Calculated properties

[PBEsol] CaPd2Sn (R-3m): elastic Debye temperature = 243.1 K
[PBEsol] calcium pyroniobate (C2/m, monoclinic): bulk modulus = 92 GPa
[BLYP] BaLa2O2 (I4/mmm) (remark: doubtful: it relaxed to a cell whose proportions differ from the given one's by over 8%; without LO-TO splitting): top optical phonon = 360 cm⁻¹
[r2SCAN] LaOH (R3̄m, rhombohedral): lowest optical phonon at the zone centre (negative if imaginary) = 98.28 cm⁻¹, mean electronic relative permittivity = 4.374, long-wavelength refractive index (mean over directions) = 2.091, birefringence (extraordinary less ordinary index) = -0.024
[PBEsol] FrScO2 (I-42d): static permittivity = 15.1
[r2SCAN] Y₄PAsBi₂ (P2/m, monoclinic), on the lattice of Sc4PAsBi2 (remark: without LO-TO splitting): top optical phonon = 323 cm⁻¹
[r2SCAN+D3(BJ)] orthorhombic MgSiN2 (Pna21), -2.4% uniaxial strain along [100]: mean electronic relative permittivity = 4.078, long-wavelength refractive index (mean over directions) = 2.019
[r2SCAN] In6GaAlSb8 (R3m): volume = 33.7 Å³ per atom
[vdW-DF3-opt1] B₃P₂N (Cmcm, orthorhombic): energy of formation = -0.33 eV per atom
[BLYP] BaLaNaS3 (Cmcm) (remark: doubtful: it includes the strain energy of another functional's geometry): energy of formation = -2.02 eV per atom
[PET-OMAD-S (machine-learned potential)] MnTi₃ (Immm, orthorhombic): lowest optical phonon at the zone centre (negative if imaginary) = 155.0 cm⁻¹
[rev-vdW-DF2] molybdenum ditelluride (P6̄m2, hexagonal), +3% biaxial strain in the (0001) plane, other dimensions held: energy relative to the unstrained cell = 20.20 meV/atom, mean in-plane stress, positive in tension = 3.667 GPa